## PbSnCa4O8 in P2/m
PBE results
mean distance from Pb to its 6 nearest neighbours: 2.226 Å
mean distance from Sn to its 6 nearest neighbours: 2.148 Å